DFT results

ωB97M-V/SMD//B3LYP-D4 predicts that the Si–Si bond-breaking reaction between HF and the silicon model molecule SiH3-SiH3 in H2O solution (1 explicit waters beyond the reactants, c(etchant) = 1 mol/L, direct, no adduct) (remark: this method missed its lab check) has an electronic energy of the reactant complex relative to the separated reactants of -8.4 kJ/mol and an electronic energy of the product complex relative to the separated reactants of -103.8 kJ/mol.

ωB97M-V/SMD//B3LYP-D4 predicts that acidic W–O hydrolysis (cluster: WO2(OH)-OWO2OH, model for: WO3, etchant: aq. H3O⁺) (2 extra explicit H2O, [etchant] = 1 M, hydrolysis pathway) (remark: this method missed its lab check; includes the metal's uptake of water; the metal may hold too few waters; forms with a further bridge, which can be much lower, were left out) has an electronic energy of the reactant complex relative to the separated reactants of -85.3 kJ/mol, an electronic energy of the transition state relative to the separated reactants (W-O breaks) of -51.0 kJ/mol and an electronic energy of the product complex relative to the separated reactants of -50.2 kJ/mol.

ωB97M-V/SMD//B3LYP-D4 predicts that the aqueous cleavage of the Si-O bond of Si(OSiH3)(CH3)2-OSiH3 (a cluster model of a low-k organosilicate) by H3PO4 with H3O⁺ (3 further explicit waters, etchant at 1 mol/L, its parts already together, associative path) (remark: this method missed its lab check) has an electronic energy of the reactant complex relative to the separated reactants of -43.1 kJ/mol, an electronic energy of the first transition state relative to the separated reactants (Si-O forms and H transfer) of 15.0 kJ/mol, an electronic energy of the intermediate relative to the separated reactants (adduct) of 1.5 kJ/mol, an electronic energy of the second transition state relative to the separated reactants (Si-O breaks and H transfer) of 2.6 kJ/mol and an electronic energy of the product complex relative to the separated reactants of -44.1 kJ/mol.

ωB97M-V/SMD//B3LYP-D4 predicts that the aqueous cleavage of the Si-C bond of Si(OH)3-CH3 (a cluster model of a low-k organosilicate) by water (4 further explicit waters, in pure water, direct path with no adduct) (remark: this method missed its lab check) has an electronic energy of the reactant complex relative to the separated reactants of -47.0 kJ/mol, an electronic energy of the transition state relative to the separated reactants (Si-O forms, Si-C breaks and 2 H transfers) of 155.4 kJ/mol and an electronic energy of the product complex relative to the separated reactants of -126.4 kJ/mol.

ωB97M-V/SMD//B3LYP-D4 predicts that the aqueous oxidation of the Si-Si bond of SiH3-SiH3 (a cluster model of silicon) by H2O2 (1 further explicit water, etchant at 1 mol/L, one-step oxidation) (remark: this method missed its lab check) has an electronic energy of the reactant complex relative to the separated reactants of -13.0 kJ/mol, an electronic energy of the transition state relative to the separated reactants (2 Si-O bonds form, Si-Si breaks and O-O breaks) of 90.7 kJ/mol and an electronic energy of the product complex relative to the separated reactants of -524.0 kJ/mol.

ωB97M-V/SMD//B3LYP-D4 predicts that aqueous Ti-O scission with HF2⁻ as the etching species (Ti(OH)3-OTi(OH)3 cluster for TiO2) (no extra explicit waters, [etchant] = 1 mol/L, route where the incoming group first coordinates the metal) (remark: this method missed its lab check; includes the metal's uptake of water; the metal may hold too few waters; with so few waters the separated reactants lie too high, so the etchant seems too reactive; forms with a further bridge, which can be much lower, were left out) has an electronic energy of the reactant complex relative to the separated reactants of -67.7 kJ/mol, an electronic energy of the first transition state relative to the separated reactants (Ti-F forms and H transfer) of -52.1 kJ/mol, an electronic energy of the first intermediate relative to the separated reactants (with the bond whole and a new group other than water on the metal) of -99.6 kJ/mol, an electronic energy of the second transition state relative to the separated reactants (Ti-F forms) of -78.6 kJ/mol, an electronic energy of the second intermediate relative to the separated reactants (with the bond whole and a new group other than water on the metal) of -136.3 kJ/mol and an electronic energy of the third transition state relative to the separated reactants (Ti-O breaks) of -99.8 kJ/mol.

ωB97M-V/SMD//B3LYP-D4 predicts that the MoO2(OH)-NHMoO2OH + H2O reaction (aq, Mo–N cleavage, cluster model of oxidized Mo nitride surface) (hydrolysis pathway, in pure water, 3 extra water molecules treated explicitly) (remark: this method missed its lab check; includes the metal's uptake of water; the metal may hold too few waters; forms with a further bridge, which can be much lower, were left out) has an electronic energy of the reactant complex relative to the separated reactants of -96.2 kJ/mol, an electronic energy of the transition state relative to the separated reactants (Mo-N breaks) of -59.8 kJ/mol and an electronic energy of the product complex relative to the separated reactants of -156.7 kJ/mol.

ωB97M-V/SMD//B3LYP-D4 predicts that aqueous In-As scission with OH⁻ as the etching species (In(OH)2(H2O)-AsH2 cluster for InAs) (4 extra explicit H2O, [etchant] = 1 M, hydrolysis pathway) (remark: this method missed its lab check; includes the metal's uptake of water; the metal may hold too few waters) has an electronic energy of the reactant complex relative to the separated reactants of -117.3 kJ/mol, an electronic energy of the first transition state relative to the separated reactants (In-As breaks) of -14.2 kJ/mol, an electronic energy of the intermediate relative to the separated reactants (with the bond broken and no new group other than water on the metal) of -24.5 kJ/mol, an electronic energy of the second transition state relative to the separated reactants (H transfer) of 0.9 kJ/mol and an electronic energy of the product complex relative to the separated reactants of -60.7 kJ/mol.

ωB97M-V/SMD//B3LYP-D4 predicts that the cleavage of the Ga–O bond in the Ga(OH)2(H2O)–OIn(OH)2(H2O) cluster (a model of In, Ga, Zn or Sn oxide, e.g. IGZO or ITO) by aqueous H3PO4 (3 additional explicit water molecules, 1 M etchant, pathway in which the metal first binds the incoming group) (remark: this method missed its lab check; includes the metal's uptake of water; the metal may hold too few waters; forms with a further bridge, which can be much lower, were left out) has an electronic energy of the reactant complex relative to the separated reactants of -172.1 kJ/mol, an electronic energy of the first transition state relative to the separated reactants (Ga-O forms and H transfer) of -149.2 kJ/mol and an electronic energy of the product complex relative to the separated reactants of -167.4 kJ/mol.

ωB97M-V/SMD//B3LYP-D4 predicts that the oxidation of the Si–Ge bond in Si(OH)3-GeH3 (a cluster model of SiGe) by aqueous H2O2 in the presence of HCl (+3 explicit H2O, [preassociated etchant] = 1 M, stepwise oxidation) (remark: this method missed its lab check) has an electronic energy of the reactant complex relative to the separated reactants of -50.4 kJ/mol, an electronic energy of the first transition state relative to the separated reactants (Si-O forms and 2 H transfers) of 3.4 kJ/mol, an electronic energy of the intermediate relative to the separated reactants (adduct) of -11.9 kJ/mol, an electronic energy of the second transition state relative to the separated reactants (Ge-O forms, Si-Ge breaks, O-O breaks and H transfer) of 33.7 kJ/mol and an electronic energy of the product complex relative to the separated reactants of -536.5 kJ/mol.